With DFT-PBEsol, we obtain for C₃TiVW (space group No. 156) (-1% biaxial strain in the (10-10) plane) an electronic density of states near the Fermi level (within about 0.2 eV) of 0.454 states/eV per atom, an E_strained − E_unstrained of 4.098 meV atom⁻¹ and a ⟨σ_∥⟩ (tension positive) of -6.886 GPa.